Computed values

| compound | symmetry | functional | remark | result | experimental value |
|---|---|---|---|---|---|
| S4TaTl3 | I-43m | r²SCAN+rVV10 | - | average QTAIM atomic volume of Tl 29.4 Å³; average QTAIM atomic volume of Ta 14.4 Å³; average QTAIM atomic volume of S 30.3 Å³ | - |
| TaTe8V3 | R-3m | r²SCAN+rVV10 | - | EFG tensor eigenvalue Vzz for Ta -19.5 ×10²¹ V/m²; tantalum electric field gradient (EFG) asymmetry parameter 0.00; magnitude of e²qQ/h at the Ta site 1493 MHz; highest-frequency Ta NQR line 320 MHz; EFG tensor eigenvalue Vzz for V -3.47 ×10²¹ V/m²; vanadium electric field gradient (EFG) asymmetry parameter 0.64 | - |
| B3BiF12 | P6_3/m | r²SCAN | - | c-axis hole effective mass 4.2 m0 | - |
| K2CeNp2S6 | C2/m | r²SCAN+rVV10 | - | Np 5f orbital occupancy per atom 4.1; normalized first moment of the occupied Np 5f projected density of states about the VBM -0.64 eV; S 3p orbital occupancy per atom 4.7; normalized first moment of the occupied S 3p projected density of states about the VBM -2.75 eV | - |
| AgF11V2 | I4/mcm | HSE | - | computed minimum direct band gap 2.86 eV; computed fundamental gap including spin–orbit effects 2.66 eV; computed direct band gap with SOC 2.70 eV | - |
| Cl6GeKY | P-31c | r²SCAN+rVV10 | - | electron effective mass in the ab plane 4.8 m0; c-axis electron effective mass 17 m0 | - |
| CY3Zn | Pnma | r²SCAN | metallic, and in good metals electrons carry most of the heat | K/μ 1.81; longitudinal speed of sound 5.12 km s⁻¹; shear wave velocity 2.89 km s⁻¹; average elastic wave velocity vm 3.21 km s⁻¹; Debye temperature (ΘD) 338 K; κ_min 0.76 W/m·K | - |
| AlCMn3 | Pm-3m | r²SCAN | metallic, and in good metals electrons carry most of the heat | K/μ 1.51; longitudinal speed of sound 6.37 km s⁻¹; shear wave velocity 3.78 km s⁻¹; average elastic wave velocity vm 4.19 km s⁻¹; Debye temperature (ΘD) 539 K; κ_min 1.4 W/m·K | - |
| CoMg30MnO32 | P4/mmm | r²SCAN+U shifted to the HSE06 gap | - | n∞ 1.70; electronic dielectric constant 2.89; n(589 nm) 1.72; Δn (long-wavelength limit) 0.012; optical birefringence at 589 nm 0.014; Abbe number 63 | - |
| FeRhSn4 | I422 | r²SCAN | - | worst-axis resistivity scaling figure of merit ρ0 × λ 21.2 ×10⁻¹⁶ Ω m² | - |
| Zr2PtSi2 | C2/m | r²SCAN | - | C44 92.7 GPa; C55 97.5 GPa; C66 97.0 GPa; C15 -0.7 GPa; C25 10.2 GPa; C35 9.4 GPa | - |
| HfVAs | Pnma | r²SCAN | - | partial DOS of Hf 5d states at EF per eV and Hf atom 0.38; partial DOS of V 3d states at EF per eV and V atom 0.61; partial DOS of As 4s states at EF per eV and As atom 0.007; partial DOS of As 4p states at EF per eV and As atom 0.057 | - |
| Na2ThGeSe4 | P2/m | r²SCAN with spin–orbit coupling | - | SOC-induced valence-band spin splitting 0.00 meV; spin-splitting coefficient αVB 0.00 eV Å; energy separation of the spin-split conduction bands 0.00 meV; conduction-band spin-splitting coefficient α 0.00 eV Å | - |
| KAc2NbO6 | C2/m | r²SCAN | - | energy above the hull (EAH) 0.0 meV per atom; cohesive energy Ec 6.41 eV atom⁻¹; mass per unit volume 6.68 g/cm3; ΔEf with SOC -3.268 eV atom⁻¹ | - |
| ordered Li2Sn0.5Ge0.5O3 | C2 | r²SCAN | - | hole effective mass at 17° from the normal to the ab plane 1.9 m0; mh* along b 2.4 m0; effective hole mass along a direction 17° from the a axis 3.9 m0 | - |
| rhodonite (manganese metasilicate) | - | r²SCAN+U | - | bulk modulus B 102 GPa | MnSiO3 (clinopyroxene P21/c): bulk modulus = 102 GPa |